Calculated properties

When AgHg2InTe2Se2 (space group Fmm2) is calculated with HSE06, the ΔH_mix relative to AgHg2InSe4 (I-42m) and AgHg2InTe4 (I-42m) is 11.71 meV per atom.